Calculated properties

[r2SCAN+rVV10] PdTaVS6 in Cm (remark: the magnetic order is undecided): net magnetic moment = 0.0 μB per atom
[r²SCAN] C14 ZrAl2: net magnetic moment = 0.0 μB per atom